First-principles data

With DFT-HSE06, we obtain for TaNb2Al (P4/mmm) a DOS within ~0.2 eV of EF of 0.451 states/eV per atom.

Calculations on LaNi2BiAs (P4/nmm) with WC (remark: doubtful) yield a DOS within ~0.2 eV of EF of 0.457 states/eV per atom.

Calculations on the (110) surface plane of CoPdNi2 (P4/mmm) (5.4 Å thick film) with DFT-HSE06 (remark: doubtful: the run may have ended in a false, metastable or unconverged electronic or spin state) yield a DOS within ~0.2 eV of EF of 0.248 states/eV per atom, a spin polarisation in the vicinity of the Fermi level of -0.32 % and a maximum spin magnetic moment on a single atom of 2.339 Bohr magnetons.

Calculations on the (0001) surface of La2Pd6B (P-3m1) (15.9 Å film) with DFT-r2SCAN yield a DOS within ~0.2 eV of EF of 0.318 states/eV per atom.